Calculations on BaTiO3 (11-20) [R3m] deposited on Sr2SnS4 (010) [Ama2] with r2SCAN+rVV10 yield a work per unit area to separate the interface into two free surfaces of 0.99 J m-2, a minimum distance across the interface d_min of 2.45 Å and an interfacial dipole energy of -0.29 eV. Calculations on amorphous SiO2 on AlN(0001) with r2SCAN with dielectric-dependent hybrid r2SCAN band edges (remark: a learned potential made the glass; doubtful; this method missed its lab check) yield an IPE threshold of 7.68 eV.